HSE06-D3(BJ)//r2SCAN+rVV10 with a ωB97M-V cluster correction run on Si(111):F, reaction H2(g) + F* → H* + HF(g) (exchange with a surface group; the two bonds swap partners) at a surface Si atom, 1.15 nm² slab cell (remark: not checked against measurements) finished: binding energy before reaction (negative if bound) = -0.04 eV, energy of the separated products relative to the separated reactants = 0.84 eV, ΔE_rxn from the separated reactants to the adsorbed products, prior to desorption = 0.67 eV, desorption energy of the gas-phase product = 0.17 eV